compound	space group	case	method	remark	result
Ta₅Ru₆Cu	Immm, orthorhombic	(001) surface, 19.7 Å thick layer	DFT-HSE06	doubtful: it includes the strain energy of another functional's geometry	surface energy 2.7 J/m2
Ba₃MgCd₃Au₄	Cm, monoclinic	-	SevenNet-0 (machine-learned potential)	-	formation energy -0.6 eV/atom
Zr5Ga4	P63/mcm	Hf substituting for Zr (14-fold site), 1 in 20	DFT-HSE06	-	density of states within about 0.4 eV of the Fermi level 0.693 states/eV per atom
V₂MoO₆	P4₂/mnm, tetragonal	(001) surface, 12.3 Å thick layer	HSEsol	-	work function 4.2 eV
Fe4Ni3Pt	I4/mmm	-	RPA@PBEsol	doubtful: it includes the strain energy of another functional's geometry	energy of mixing from FePt and FeNi in the P4/mmm structure 12.93 meV/atom
Ge6SiC	P1	neutral Ge vacancy (site 6 of 6), 32-atom cell	DFT-PBEsol	-	mean outward shift of the defect site's first shell of neighbours -0.515 Å; largest shift of a host atom 0.846 Å
Sc₈TeSe₃	Amm2, orthorhombic	-	DFT-PBEsol	-	volume 20 Å³/atom
FeIr₄	C2/m, monoclinic	Zn-for-Fe substitution (Zn_{Fe}), substituted fraction x = 1/6	DFT (LDA)	doubtful: it includes the strain energy of another functional's geometry	substitution energy -0.2 eV
HfTa₄Si₃	I4/mcm, tetragonal	(101) surface, 4.5 Å thick layer	DFT-HSE06	-	density of states within about 0.2 eV of the Fermi level 0.393 states/eV per atom
TaV₂ Laves phase	Fd3̄m, cubic	Na-for-Ta substitution (Na_{Ta}), substituted fraction x = 1/8	N12	doubtful	density of states within about 0.4 eV of the Fermi level 1.241 states/eV per atom
GaAl₂N₂As	P3m1, trigonal	neutral missing As atom (v_{As}) (site 1 of 2), 48-atom simulation cell, with respect to the elemental phases	DFT-PBEsol	-	formation energy -0.9 eV
MnAl12	Im-3	Cd substituting for Al, 1 in 24	DFT (LDA)	-	density of states within about 0.4 eV of the Fermi level 0.322 states/eV per atom